Task: estimate the a mean-field microkinetic model on RPBE//rev-vdW-DF2 (worse than guessing on published processes) result for thermal ALD Rh on Rh(111), pulse sequence Rh(CH2CHCH2)(CO)2 → O2 → CH3OH (doses: 10 Pa for 2 s then 100 Pa for 10 s then 100 Pa for 10 s, with 5 s purges) (remark: this model missed its lab check; the model has no sink for the precursor's carbon, so any that stays limits growth; unlimited, CVD-like growth from an endless supply of gas, with solid C favoured).
Answer: net growth per cycle (GPC) of Rh at 300 °C 67 atoms/nm²